First-principles data

compound; symmetry; case; functional; result; expt.
Co3Ni4ZnGa4; Pmma; V_{Co}^{×} defect; DFT-r2SCAN; change in total cell magnetization due to one vacancy -1.59 μ_B; -
IrMo2O6; P42/mnm; -; DFT-r2SCAN; calculated energy gap 0.00 eV; -
A-type Dy2O3; -; -; r2SCAN+rVV10; "shear modulus 59 GPa; E 157 GPa"; Dy2O3 (Ia-3): shear modulus = 65 GPa (ceramic, 298 K, extrapolated to zero porosity), Young's modulus = 168 GPa (ceramic, 298 K, extrapolated to zero porosity)
PbB2O4; R3c; -; DFT-HSE06; calculated energy gap 5.02 eV; -